Simulation summary

N vacancy with added F near the interface of h-BN on monolayer MoS2, 1.8 Å into the h-BN from interface 1 / r2SCAN+rVV10 (remark: one site in one model; includes a wider rearrangement of the stack; its depth differs with its charge; not checked against measurements) / binding energy (positive if bound) relative to interstitial F 3.2 Å into the h-BN (Fermi level at the CBM of monolayer MoS2): 2.92 eV